When a short-circuited Rh(111)/Hf<sub>0.5</sub>Zr<sub>0.5</sub>O<sub>2</sub>(111)/Rh(111) capacitor with the film in the ferroelectric Pca2_1 phase (6 cation planes thick, ordered alloy, fcc Rh strained to fit the film, abrupt single-domain model, polarization counted from cubic fluorite, with 1/2 O removed and 1/2 N added for each outermost cation at its top interface, polarized away from the top interface) is calculated with PBEsol with a finer k-mesh on r2SCAN+rVV10 geometries (remark: not checked against measurements; includes any change in the interface's reconstruction), the energy change from the stoichiometric interface (relative to O2 and N2 at 0 K, uncorrected) is 2.16 eV per O replaced.
When a shorted capacitor of polar (Pca21) ZrO2 (111) between Ru(0001) electrodes (6 cation planes thick, hcp Ru strained to fit the film, abrupt single-domain model, polarization counted from cubic fluorite, with 1/2 O removed and 1/2 F added for each outermost cation at its top interface, polarized away from the top interface) is calculated with LDA on r2SCAN+rVV10 geometries (remark: not checked against measurements; includes any change in the interface's reconstruction), the energy change from the stoichiometric interface (relative to O2 and F2 at 0 K, uncorrected) is 0.06 eV per O replaced.
When a short-circuited Ir(111)/Hf<sub>0.5</sub>Zr<sub>0.5</sub>O<sub>2</sub>(111)/Ir(111) capacitor with the film in the ferroelectric Pca2_1 phase (6 cation planes thick, ordered alloy, fcc Ir strained to fit the film, abrupt single-domain model, polarization counted from cubic fluorite, with 1/2 O removed and 1/2 F added for each outermost cation at its top interface, polarized away from the top interface) is calculated with r2SCAN+rVV10 (remark: not checked against measurements; includes any change in the interface's reconstruction), the energy change from the stoichiometric interface (relative to O2 and F2 at 0 K, uncorrected) is -0.62 eV per O replaced.